Simulation summary

Task: estimate the Ziman's formula (on r2SCAN's electron-phonon coupling, with PBEsol's spin-orbit correction) result for ScIrSb (space group F-43m) (spin-orbit: if heavy).
Answer: relative increase in electron-phonon resistivity with temperature at room temperature in r²SCAN (spin-orbit correction included, if any) 0.358 % per K

Q: What does Ziman's formula (on r2SCAN's electron-phonon coupling, with PBEsol's spin-orbit correction) give for HfTi2B6 (space group P6/mmm)?
A: The relative increase in electron-phonon resistivity with temperature at room temperature in r²SCAN (spin-orbit correction included, if any) is 0.536 % per K.

Q: What does Ziman's formula (on r2SCAN's electron-phonon coupling, with PBEsol's spin-orbit correction) give for Zr2AsTe (space group P63/mmc) (spin-orbit: if heavy)?
A: The relative increase in electron-phonon resistivity with temperature at room temperature in r²SCAN (spin-orbit correction included, if any) is 0.353 % per K.

Q: What does Ziman's formula (on r2SCAN's electron-phonon coupling, with PBEsol's spin-orbit correction) give for MgIr8Al7 (space group R-3m)?
A: The relative increase in electron-phonon resistivity with temperature at room temperature in r²SCAN (spin-orbit correction included, if any) is 0.406 % per K.

Task: estimate the Ziman's formula (on r2SCAN's electron-phonon coupling, with PBEsol's spin-orbit correction) result for MgHf2N3 (space group P-3m1) (spin-orbit: if heavy).
Answer: relative increase in electron-phonon resistivity with temperature at room temperature in r²SCAN (spin-orbit correction included, if any) 0.394 % per K

Task: estimate the Ziman's formula (on r2SCAN's electron-phonon coupling, with PBEsol's spin-orbit correction) result for ZrTaB4 (space group R-3m).
Answer: relative increase in electron-phonon resistivity with temperature at room temperature in r²SCAN (spin-orbit correction included, if any) 0.485 % per K

Task: estimate the Ziman's formula (on r2SCAN's electron-phonon coupling, with PBEsol's spin-orbit correction) result for HfGeSi (space group Cmcm) (spin-orbit: if heavy).
Answer: relative increase in electron-phonon resistivity with temperature at room temperature in r²SCAN (spin-orbit correction included, if any) 0.383 % per K

Q: What does Ziman's formula (on r2SCAN's electron-phonon coupling, with PBEsol's spin-orbit correction) give for TiTa5Re4 (space group P4/mmm) (spin-orbit: if heavy)?
A: The relative increase in electron-phonon resistivity with temperature at room temperature in r²SCAN (spin-orbit correction included, if any) is 0.371 % per K.

Q: What does Ziman's formula (on r2SCAN's electron-phonon coupling, with PBEsol's spin-orbit correction) give for Sc3BiSb2 (space group P63/mmc)?
A: The relative increase in electron-phonon resistivity with temperature at room temperature in r²SCAN (spin-orbit correction included, if any) is 0.368 % per K.

Q: What does Ziman's formula (on r2SCAN's electron-phonon coupling, with PBEsol's spin-orbit correction) give for CaZnBi2 (space group I4/mmm)?
A: The relative increase in electron-phonon resistivity with temperature at room temperature in r²SCAN (spin-orbit correction included, if any) is 0.340 % per K.

Q: What does Ziman's formula (on r2SCAN's electron-phonon coupling, with PBEsol's spin-orbit correction) give for Ti2TlC (space group R-3m)?
A: The relative increase in electron-phonon resistivity with temperature at room temperature in r²SCAN (spin-orbit correction included, if any) is 0.416 % per K.

Task: estimate the Ziman's formula (on r2SCAN's electron-phonon coupling, with PBEsol's spin-orbit correction) result for ThB2C (space group Pmma) (spin-orbit: if heavy).
Answer: relative increase in electron-phonon resistivity with temperature at room temperature in r²SCAN (spin-orbit correction included, if any) 0.491 % per K

Q: What does Ziman's formula (on r2SCAN's electron-phonon coupling, with PBEsol's spin-orbit correction) give for Ta5Mo4B2 (space group Cmmm) (spin-orbit: if heavy)?
A: The relative increase in electron-phonon resistivity with temperature at room temperature in r²SCAN (spin-orbit correction included, if any) is 0.382 % per K.

Task: estimate the Ziman's formula (on r2SCAN's electron-phonon coupling, with PBEsol's spin-orbit correction) result for SrSc3Te6 (space group C2/m) (spin-orbit: if heavy).
Answer: relative increase in electron-phonon resistivity with temperature at room temperature in r²SCAN (spin-orbit correction included, if any) 0.356 % per K

Task: estimate the Ziman's formula (on r2SCAN's electron-phonon coupling, with PBEsol's spin-orbit correction) result for Pt2AgCd (space group I4/mmm) (spin-orbit: if heavy).
Answer: relative increase in electron-phonon resistivity with temperature at room temperature in r²SCAN (spin-orbit correction included, if any) 0.344 % per K

Task: estimate the Ziman's formula (on r2SCAN's electron-phonon coupling, with PBEsol's spin-orbit correction) result for HfAlB4 (space group P6/mmm) (spin-orbit: if heavy).
Answer: relative increase in electron-phonon resistivity with temperature at room temperature in r²SCAN (spin-orbit correction included, if any) 0.512 % per K

Task: estimate the Ziman's formula (on r2SCAN's electron-phonon coupling, with PBEsol's spin-orbit correction) result for AcCd2Al2 (space group I4/mmm) (spin-orbit: if heavy).
Answer: relative increase in electron-phonon resistivity with temperature at room temperature in r²SCAN (spin-orbit correction included, if any) 0.361 % per K

Q: What does Ziman's formula (on r2SCAN's electron-phonon coupling, with PBEsol's spin-orbit correction) give for Hf5CuSb3 (space group P63/mcm) (spin-orbit: if heavy)?
A: The relative increase in electron-phonon resistivity with temperature at room temperature in r²SCAN (spin-orbit correction included, if any) is 0.349 % per K.

Task: estimate the Ziman's formula (on r2SCAN's electron-phonon coupling, with PBEsol's spin-orbit correction) result for TaSiAs (space group P4/nmm) (spin-orbit: if heavy).
Answer: relative increase in electron-phonon resistivity with temperature at room temperature in r²SCAN (spin-orbit correction included, if any) 0.378 % per K

Q: What does Ziman's formula (on r2SCAN's electron-phonon coupling, with PBEsol's spin-orbit correction) give for ScHf2B2N2 (space group P63/mmc) (spin-orbit: if heavy)?
A: The relative increase in electron-phonon resistivity with temperature at room temperature in r²SCAN (spin-orbit correction included, if any) is 0.457 % per K.

Q: What does Ziman's formula (on r2SCAN's electron-phonon coupling, with PBEsol's spin-orbit correction) give for Ta2Mo4C3N3 (space group P-62m) (spin-orbit: if heavy)?
A: The relative increase in electron-phonon resistivity with temperature at room temperature in r²SCAN (spin-orbit correction included, if any) is 0.455 % per K.

Q: What does Ziman's formula (on r2SCAN's electron-phonon coupling, with PBEsol's spin-orbit correction) give for Sr7Bi3O2 (space group I4/mmm)?
A: The relative increase in electron-phonon resistivity with temperature at room temperature in r²SCAN (spin-orbit correction included, if any) is 0.348 % per K.

Q: What does Ziman's formula (on r2SCAN's electron-phonon coupling, with PBEsol's spin-orbit correction) give for WMo (space group Cmmm)?
A: The relative increase in electron-phonon resistivity with temperature at room temperature in r²SCAN (spin-orbit correction included, if any) is 0.378 % per K.

Q: What does Ziman's formula (on r2SCAN's electron-phonon coupling, with PBEsol's spin-orbit correction) give for indium monotelluride (space group P63/mmc) (spin-orbit: if heavy)?
A: The relative increase in electron-phonon resistivity with temperature at room temperature in r²SCAN (spin-orbit correction included, if any) is 0.341 % per K.